* Ag2F5H4I4Rb3 [P-42m, No. 111]: r²SCAN rigidity modulus 6 GPa, Young's modulus 17 GPa
* Pr3Cu3Sb4 [I-43d]: r²SCAN rigidity modulus 51 GPa, Young's modulus 126 GPa